hexagonal KSnAs (P6_3mc), +1% (10-10) biaxial strain | DFT (LDA) | electron effective mass m* 0.09 m_0